Simulation summary

We ran Boltzmann equation in r²SCAN+rVV10, with Li's mass set to 108 on Li$_{2}$MgSiS$_{4}$ (No. 31) (temperature: 300, mass of: Li, mass: 108.0) and found that its mean lattice thermal conductivity at 300 K by the Boltzmann equation in r2SCAN, with one element's mass changed is 4.16 W/(m K), its lattice thermal conductivity in its best direction at 300 K by the Boltzmann equation in r2SCAN, with one element's mass changed is 4.87 W/(m K), its lattice thermal conductivity in its worst direction at 300 K by the Boltzmann equation in r2SCAN, with one element's mass changed is 3.18 W/(m K), its ratio of the best direction's lattice thermal conductivity to the worst's at 300 K by the Boltzmann equation in r2SCAN, with one element's mass changed is 1.53, its mean lattice thermal conductivity with one isotope of each element at 300 K by the Boltzmann equation in r2SCAN, with one element's mass changed is 4.34 W/(m K) and its mean width of the phonons, as a share of their frequency, at 300 K by the Boltzmann equation in r2SCAN, with one element's mass changed is 1.80 %. When BiIn2Te3 (P-3m1) is calculated with G0W0 from r²SCAN, the narrowing of the bands at the Fermi level by G0W0 from r2SCAN is -2 %, the occupied bandwidth by G0W0 from r2SCAN is 6.50 eV and the quasiparticle weight Z at the Fermi level by G0W0 from r2SCAN is 0.743.